DFT results

Ba-doped m-ZrO2 (P21/c), 6.25 cat% Ba, with 3.12% compensating O vacancies (film constrained in plane to the (111) net of the polar phase, biaxially strained by -2%, own lowest-energy orientation, alloy modeled by one Zr30Ba2O62 SQS) was studied in LDA (remark: not checked against measurements), where its one third of the trace of the static dielectric tensor at fixed strain equals 21.0, its out-of-plane static dielectric constant at constant strain, long axis about 55° and twofold axis about 55° off the film normal, the normal lying in its acute angle equals 21.2, its orientationally averaged ε∞ equals 5.32, its ε_min^S (static, smallest principal value) equals 17.2, its second-largest principal static permittivity at constant strain equals 21.6 and its highest principal static relative permittivity at constant strain equals 24.4. An O atom (in CH3O3S; bonded to S, and to Hf of the surface; one of 2 alike) of reacted MeSO3H (split into CH3O3S (on Hf) and H (on O)) on hydroxylated monoclinic HfO2(-111), with 2.3 terminal OH and 2.3 bridging OH per nm² (coverage 0.76 per nm²) was studied in PBEsol ΔSCF on r²SCAN+rVV10 geometries (remark: not checked against measurements; other products may be lower), where its O 1s binding energy minus that of O bonded to S in gaseous CH3SO3H equals -1.53 eV. aqueous-phase [Co(NH3)5(H2O)]2+ (octahedrally coordinated, quartet spin state) was studied in B3LYP-D4/C-PCM with no outer waters, where its oxygen–hydrogen bond length for the most positive hydrogen equals 0.970 Å, its vibrational zero-point energy equals 558.8 kJ/mol and its number of atoms coordinated to Co equals 6. the reaction Ti(CH3CH(CH3)O)* → Ti(CH3C(CH3)O)* + H* on Al-terminated Al3Ti(110) was studied in rev-vdW-DF2 (remark: this method missed its lab check; the barrier may be too low, as DFT didn't follow the whole path), where its transition-state energy relative to the adsorbed reactant equals 0.82 eV. Within r²SCAN, the coincidence interface of Ir(111) with Al-terminated α-Al2O3(0001) (3:1 supercell match, relative rotation 30°, with the strain (-1.1% and -1.1%) applied to Al2O3) (remark: this method missed its lab check; an idealized interface) is found to have an interfacial adhesion energy of 1.23 J/m^2. A surface Al atom (bonded to 6 Al, and to Cl and Mo of the adsorbate; 0.3 Å above the adsorbate-free surface's top heavy atom) beside the adsorbed product of the step MoOCl4 → MoOCl3* + Cl* on clean Al(111) (0.91 nm⁻² coverage) was studied in RPBE ΔSCF on r²SCAN+rVV10 geometries (remark: its lab check passed, but had no case like this; the product may have lower forms), where its BE(Al 2p3/2) relative to the Fermi edge with single-line experimental calibration equals 73.11 eV and its Al 2p3/2 relative binding energy (substrate line set to zero) equals 0.46 eV. Within optB88-vdW//r²SCAN+rVV10, the reaction B2H6 → B2H5* + H* on Cl/Si0.5Ge0.5(100)-(2×1) (two Cl per dimer, one on each atom) (in-plane cell area 1.22 nm²) (remark: r2SCAN+rVV10 missed its lab check on barriers; a lower path may exist; one random arrangement of the alloy) is found to have an activation barrier from the adsorbed state of 1.94 eV and an ETS relative to the separated reactants of 1.68 eV. hydrogen interstitial defect in amorphous In-Ga-Zn oxide of metal composition In:Ga:Zn = 5:1:6 was studied in r²SCAN (remark: a learned potential made the glass; probably too shallow; leaves out levels buried in the valence band), where its SD over sites of the filled KS level of H, q = -1 equals 0.12 eV. Within ωB97M(2) with measured sublimation enthalpies, the overall ALD reaction Mo(CH2CHCHCH2)3(g) + 3 CH3CH2OH(g) → Mo(s) + 3 CH3CHO(g) + 6 C2H4(g) (remark: the same calculation in ωB97M-V missed its lab check) is found to have a change in enthalpy on reaction, ΔH, at 298 K of 2.14 eV. Er on Si's site in 3C-SiC (F-43m) was studied in r²SCAN, where its net atomic charge of Er from Bader analysis, defect charge state +1 equals 1.74 e, its net atomic charge of Er from Bader analysis, defect charge state 0 equals 1.71 e and its net atomic charge of Er from Bader analysis, defect charge state -1 equals 1.69 e. Within LDA on r²SCAN geometries, the inclusion of four cubically stacked layers on (0001) in InN (P63mc) (both faces together) (remark: not checked against measurements) is found to have a fault energy per unit area of 138 mJ/m². Within r²SCAN+rVV10, an adsorbed O atom on an isolated WS2 monolayer (2H polytype) with both in-plane lattice constants expanded by 2% is found to have a favored charge state with the Fermi energy at the gap centre of 0.00 e. a W monomer on Ru(0001) was studied in GGA-PBEsol (remark: the same calculation in r2SCAN+rVV10 missed its lab check on metal adatoms), where its adatom adsorption energy E_ads (gas-phase atom as zero, negative if bound) equals -7.658 eV. Within rev-vdW-DF2//r²SCAN+rVV10, a neutral Sb atom on Si's site in clean Si(001)-(2×1) with its surface layer replaced by Sb (in-plane supercell area 2.36 nm²) (remark: r2SCAN+rVV10 missed its lab check; includes a rearrangement of the surface) is found to have a segregation energy from the ninth to the third atomic layer (under a dimer row), negative if favourable of 0.12 eV. HF(ads) on clean Nb(110) (molecular adsorption, coverage 0.81 nm⁻²) was studied in RPBE (remark: the same calculation in r2SCAN+rVV10 missed its lab check; at best metastable, as a reacted form is lower in r2SCAN+rVV10), where its adsorption energy (negative if bound) equals -0.11 eV. Within r²SCAN, an O atom (bonded to 1 In and 2 Ga; 3.32 Å from the defect) at interstitial H (charge -1; as a hydroxyl; nearest metals In at 2.6 Å, In at 2.8 Å, Ga at 2.9 Å, Ga at 3.0 Å and Ga at 3.4 Å) in a-InGaO (In:Ga = 1:2) (remark: such values missed their lab check; a learned potential made the glass; metals trap two of the electrons, and in HSE06 such forms are almost never as stable as charge +1) is found to have a C_Q (e²qQ/h) of ¹⁷O of 5.43 MHz and an EFG asymmetry parameter η of 0.46.